First-principles data

* Ba3NiRu2Ir3As6 (space group F222, #22): SOGGA N(E) within ~0.4 eV of E_F 0.583 states/eV per atom
* MoSi3C4 (space group Pmm2), Pm order: GGA-PBEsol N(E) within ~0.4 eV of E_F 0.322 states/eV per atom, relative energy vs. Pmm2 ordering 0.001 meV per atom
* TaNbRu3 (space group Cmmm, #65): GGA-PBEsol N(E) within ~0.4 eV of E_F 0.740 states/eV per atom, relative energy vs. Cmcm ordering 0.321 meV per atom
* Zr8Rh2FeNi (space group P4212, #90), -0.75% biaxial strain parallel to (001): GGA-PBEsol N(E) within ~0.4 eV of E_F 1.195 states/eV per atom, energy difference ΔE with respect to the unstrained lattice 1.308 meV per atom, mean in-plane stress (negative in compression) -1.727 GPa
* Zr2Ni12Si7 (space group P-3, #147), ε_biax = -3.6% in the (11-20) plane, all other strains zero: r²SCAN N(E) within ~0.4 eV of E_F 0.453 states/eV per atom, energy difference ΔE with respect to the unstrained lattice 47.40 meV per atom, mean in-plane stress (negative in compression) -18.82 GPa
* BaRhSi (space group P213, #198), -3% biaxial strain parallel to (110): rMS-RPBEl N(E) within ~0.4 eV of E_F 0.653 states/eV per atom
* triiron boride (space group I-42m, #121): HISS N(E) within ~0.4 eV of E_F 0.246 states/eV per atom, spin polarisation near the Fermi level -33.03 %, largest on-site spin moment 2.994 μ_B
* Ta2W9Mo (space group P-3m1, #164), ε_biax = +1.6% in the (11-20) plane, all other strains zero: GGA-PBEsol N(E) within ~0.4 eV of E_F 0.405 states/eV per atom, energy difference ΔE with respect to the unstrained lattice 16.40 meV per atom, mean in-plane stress (negative in compression) 10.20 GPa
* Cd7S5SeTe (space group R3m, #160): GGA-PBEsol N(E) within ~0.4 eV of E_F 0.132 states/eV per atom
* Sn7Ge4Pb (space group P3m1, #156): LDA N(E) within ~0.4 eV of E_F 0.114 states/eV per atom
* RuCo2IrRh2Al6 (space group Pmm2), Pmm2 order with 17% unlike pairs: HSEsol N(E) within ~0.4 eV of E_F 0.180 states/eV per atom, spin polarisation near the Fermi level -1.77 %, largest on-site spin moment 1.150 μ_B
* Cr3PtAu4 (space group P2/m, #10), ε_[100] = +2.4%, uniaxial: HSE N(E) within ~0.4 eV of E_F 0.308 states/eV per atom, largest on-site spin moment 3.939 μ_B
* Ni3In (space group Pm-3m), spins ferromagnetic: GGA-PBEsol N(E) within ~0.4 eV of E_F 1.139 states/eV per atom, spin polarisation near the Fermi level -29.51 %, largest on-site spin moment 0.252 μ_B
* Y5ScIr3Pd3 (space group Imm2, #44): HSE N(E) within ~0.4 eV of E_F 0.403 states/eV per atom
* Ti2NbMoSe8 (space group Cm, #8): r²SCAN+rVV10 N(E) within ~0.4 eV of E_F 0.413 states/eV per atom, spin polarisation near the Fermi level 9.42 %, largest on-site spin moment 0.728 μ_B
* Ru2CuAl6 (space group C2/c): r²SCAN+D3(BJ) N(E) within ~0.4 eV of E_F 0.444 states/eV per atom
* vanadium tribromide (space group C2/m, #12), nonmagnetic calculation: r²SCAN N(E) within ~0.4 eV of E_F 0.767 states/eV per atom
* Zr2FeIn3 (space group P63/mmc, #194): LDA+SOC (remark: not the ground state) N(E) within ~0.4 eV of E_F 1.125 states/eV per atom, largest single-atom μ_orb (magnitude) 0.107 μ_B
* Si9C7 (space group R3m, #160): vdW-DF2 (remark: doubtful) N(E) within ~0.4 eV of E_F 0.218 states/eV per atom
* ZrNbGaC (space group P3m1), P3m1 order with 33% unlike pairs: SG4 N(E) within ~0.4 eV of E_F 0.358 states/eV per atom
* Hf4FeGa (space group P4/mcc, #124): r²SCAN N(E) within ~0.4 eV of E_F 0.955 states/eV per atom
* AuNi4Cu4In3 (space group P3m1, #156), P = 3 GPa: HISS N(E) within ~0.4 eV of E_F 0.289 states/eV per atom
* CaCu2O3 (space group Pmmn), +1% biaxial strain in the (001) plane, other dimensions held: MGGAC N(E) within ~0.4 eV of E_F 0.288 states/eV per atom
* ScMn3Pt12 (space group P4/mmm): GGA-PBEsol N(E) within ~0.4 eV of E_F 0.754 states/eV per atom, spin polarisation near the Fermi level 28.94 %, largest on-site spin moment 3.682 μ_B